compound & system & functional & remark & defect binding energy (positive if binding is favorable) relative to H_i placed 7.2 Å inside the Ge, with the Fermi energy at the VBM of Ge [eV] & BE vs. interstitial H at depth 7.2 Å in Ge (EF at Ge midgap, positive = bound) [eV] & E_bind w.r.t. interstitial H lying 7.2 Å into the Ge (εF = E_CBM of Ge, positive if exothermic) [eV] \\
\hline
Ge dangling bond (backed by three Ge) with added H near the interface of nitrided GeO2 on Ge(001) & depth in Ge = 0.9 Å, relative to interface 2 & r2SCAN meta-GGA & one site in one model; a lower structure may be missing; not checked against measurements & 1.78 & 1.78 & 1.60 \\